Simulation summary

formula; case; theory; remark; E_vert(-1 → 0) − EV in 4H-SiC [eV]; structural relaxation energy after vertical charging, q = -1 to q = 0 [eV]; ΔQ between the relaxed geometries of charge states 0 and -1 [amu^½ Å]
C atom in an interstitial position near the boundary between nitrided SiO2 and 4H-SiC polar faces; 5.6 Å into the amorphous SiO2 from interface 2, the C face, (000-1), of 4H-SiC against nitrided SiO2, bonded to 2 O + 1 Si at charge +2, bonded to 1 O + 2 Si at charge -2; hybrid DFT (HSE06); "one site in one model; includes a wider rearrangement of the stack; its rebonding leaves an atom further out short of a bond; involves a charge that breaks a bond of the interface's own; the defect moves or rebonds away from this site; not converged with the cell's size; this method missed its lab check; includes rebonding"; 1.03; 1.64; 22.4